HSE predicts that orthorhombic Zn5S3F4 (space group P2_12_12) has a theoretical band-gap energy of 2.85 eV.
r2SCAN+rVV10 predicts that monoclinic Ga2LiCsTe2Se2 (space group P2_1/m) has an enthalpy of formation of -0.91 eV atom⁻¹.
r²SCAN gives cubic CuNb6Te(210) (space group Pm-3) a surface energy σ of 1.94 J/m².
r²SCAN gives Ag2GeO3 (space group P212121) a magnetic moment of 0.00 μB/atom.